HSE06-D3(BJ)//r²SCAN+rVV10 with a ωB97M-V cluster correction predicts that the reaction N-H* + InCl3 → N-InCl2* + HCl (first ligand exchange) on β-Si3N4(0001) with 6.0 NH2 and 6.0 NH per nm² (1.50 nm² cell) (remark: not checked against measurements) has an initial-state adsorption energy ΔE_ads (negative if energetically favourable) of -2.12 eV, an energy of reaction ΔE_r (reactants and products both separated) of -0.29 eV, a pre-desorption reaction energy E_rxn (vs. separated reactants) of -1.20 eV and an energy required to desorb the gaseous product of 0.91 eV. r²SCAN+rVV10 predicts that the etch step (*O)3SiF + HF(g) + H2O(g) → (*O)2SiF2 + *OH + H2O(g) (HF breaking the Si-O back bond, with H2O as the proton's relay) on low-cristobalite SiO2(101) with 4.9 NH2 per square nanometre (supercell cross-section 1.63 nm²) (remark: the surface is metastable, as it has a lower form) has a length of the newly formed Si–F bond in the product of 1.57 Å and a length of the newly formed O–H bond in the product of 0.97 Å. r²SCAN+rVV10//rev-vdW-DF2 predicts that the reaction SiCl* → Cl* + Si* on Ru/Si-terminated CsCl-type RuSi(110) precovered with 6.2 P per nm² (cell cross-section 0.97 nm^2) (remark: the same calculation in rev-vdW-DF2 missed its lab check on clean surfaces' barriers; the surface itself rearranges; the barrier may be too high, as the path starts above the reactants' lowest state) has an activation energy of the reverse reaction from the separately adsorbed products of 0.10 eV. PW6B95-D3(BJ)//ωB97X-D3(BJ) gives the gas-phase formation of Si(NH2)4 and HBr from SiBr(NH2)3 and NH3 by protonolysis (remark: the same calculation in ωB97M-V missed its lab check on activation energies) a singlet TS enthalpy at 298 K with respect to the isolated reactants (step 1 of 2) of 48.7 kJ mol⁻¹. r²SCAN+rVV10 gives one O atom on free-standing monolayer h-BN, four-atom hole around one N (that N and its three neighbours removed) (remark: not checked against measurements; roughly relaxed, and needn't be a minimum or a saddle) an E − E_free atom with the atom fixed at the bottleneck of the widest channel of 0.61 eV. PBEsol on r²SCAN+rVV10 geometries predicts that the 6-cation-layer rutile (P42/mnm) GeO2(110) slab in vacuum (2×1, no adsorbates, 2 N_O + 1 V_O / 36 Å², dopants in cation layer 2 counted from the surface) (remark: not checked against measurements) has a solution energy with NH3 consumed and H2O released of 2.008 eV per N and a change in vacuum-level offset upon doping (face nearer the dopants minus far face) of -1.52 eV. LAK on r²SCAN geometries gives an O atom (bonded to 4 In; 3.87 Å from the defect) at interstitial H (charge -1; as a hydroxyl; nearest metals Zn at 2.5 Å, Zn at 2.6 Å, In at 2.7 Å, In at 2.7 Å and In at 2.8 Å) in In-Zn-O in the amorphous phase (In:Zn at. ratio 5:1) (remark: such values missed their lab check; a learned potential made the glass; it may ionize in a larger cell; metals trap two of the electrons, and in HSE06 such forms are almost never as stable as charge +1) a ¹⁷O C_Q of 1.66 MHz. r²SCAN ΔSCF on r²SCAN+rVV10 geometries predicts that a C atom (bonded to 3 H and N; one of 8 alike) of intact adsorbed Zr(NMe2)4 on bare Si(100), with buckled dimers (p(2×2)) (coverage 0.85 per nm²) (remark: not checked against measurements) has a C 1s core-level binding-energy shift relative to C bonded to 3 H and N in gaseous Zr(NMe2)4, averaged over 8 such atoms of 0.08 eV, an initial-state part of the C 1s shift (relative to C bonded to 3 H and N in gaseous Zr(NMe2)4, a mean over 8 such atoms) of 1.46 eV and a screening part of the C 1s XPS binding-energy shift relative to C bonded to 3 H and one N in gas-phase TDMAZ, averaged over 8 such atoms of -1.38 eV. r²SCAN+rVV10 gives the reaction Si-Si + HBr → Si-Br + H-Si of one molecule with one Si-Si bond in hydrogenated amorphous silicon (a-Si:H) containing 10% hydrogen (H12Si108 supercell) (at one 2.43 Å bond picked for a low transition state, with the attacked Si bonded to 4 Si, and the leaving Si to 4 Si at angles of 94°, 104° and 126° to the bond, at the transition state) (remark: a learned potential made the glass) a QTAIM charge of the attacked Si center of 0.14 e, a net Bader charge on the departing Si of -0.04 e, a Bader charge on the Br atom of the molecule of -0.50 e and a Bader effective charge of the H atom that undergoes transfer of -0.33 e. r2SCAN predicts that Ar trapped at a vacancy of Al in AuAl2 in Fm-3m (Ar next to 4 Au and 6 Al) (remark: rough, from a coarse k-mesh) has a V_rel of 16.3 Å³. HSE06 ΔSCF on r²SCAN geometries predicts that the complex formed by indium-site zinc and indium-site gallium in bixbyite In2O3 in Ia-3, No. 206 (charge -1, on the In site with 6 O at 2.18 Å and the In site with 6 O at 2.13 to 2.23 Å, atom: Zn with 6 O at 2.07 to 2.30 Å, part of the defect) (remark: such values missed their lab check, which had only other elements) has a Zn 2p core-level shift with respect to Zn_In in the -1 charge state of 0.13 eV. harmonic transition-state theory on RPBE//rev-vdW-DF2 gives the reaction acac* → CH3CCHC(CH3)O* + O* on Al/Cu-terminated θ-CuAl2(101) (acac: acetylacetonate) (remark: the surface itself rearranges) a log10 k_b (s⁻¹ per site, unit coverages) at 300 °C of 5.5. r2SCAN gives an In atom (bonded to 5 O; 2.78 Å from the defect) at interstitial H (charge +1; as a hydroxyl; nearest metals Zn at 2.3 Å, In at 2.6 Å, In at 2.7 Å, In at 2.7 Å and In at 2.8 Å) in amorphous In-Zn oxide (In:Zn = 2:1) (remark: such values missed their lab check, which had only other elements; a learned potential made the glass; the structure isn't a minimum in HSE06) a ¹¹⁵In nuclear quadrupole coupling constant (C_Q) of 282 MHz and an asymmetry parameter of the nuclear quadrupole interaction of 0.60. r²SCAN+rVV10 gives HNMe2 adsorbed on GaN(10-10), with one F on each top Ga and one H on each top N (molecularly adsorbed at 1.01 per nm²) a net Bader charge of the adsorbate of 0.12 e and an adsorption-induced vacuum level shift of -0.79 eV. rev-vdW-DF2 predicts that an ordered monolayer of the phosphonic acid C11H23O3P (R-PO(OH)2 → RPO3H* + H*, R = undec-10-enyl, H* on a surface anion) on clean rutile SnO2 (110) surface (remark: not checked against measurements; sensitive to the slab's thickness; a small difference, which magnifies errors; at one density or more, a proton has passed between the heads, so the equation gives their average form; at one density or more, protons moved, so the layer isn't quite the equation's product) has a differential reaction energy per molecule from 2.33 to 3.11 molecules/nm² (negative = favorable) of -3.0 eV. r²SCAN+rVV10//rev-vdW-DF2 gives the reaction Rh(hfac)(CO)2* → Rh(hfac)(CO)* + CO* on Rh(111) precovered with 11.4 Al per nm² (1.57 nm² cell, hfac: hexafluoroacetylacetonate) (remark: the same calculation in rev-vdW-DF2 missed its lab check on clean surfaces' barriers; the layer has a lower arrangement that the search missed; the surface itself rearranges; the search may have missed a lower arrangement of the layer; the slab's lower magnetic state isn't used) a transition-state level on the energy profile, with the gas-phase reactant as zero of -5.61 eV.